According to r2SCAN+rVV10, an O atom (in C4H10O3P; bonded to P, and to Hf of the surface) of reacted BuPO3H2 (split into C4H10O3P (on Hf) and H (on O)) on a-HfO2 (6.7 OH/nm²) (surface coverage 0.42 nm⁻²) (remark: one small patch, and a learned potential made the glass; other products may be lower) has a bond distance R(O–P) of 1.54 Å, a d(O–Hf_surf) of 2.06 Å and a z coordinate relative to the highest non-hydrogen atom of the slab without adsorbate of -1.1 Å.